HSE gives Mo2B3 in Imm2 a heat of formation of -0.41 eV atom⁻¹.

r²SCAN gives InGa3S2Se4 in P1 a heat of formation of -0.73 eV atom⁻¹.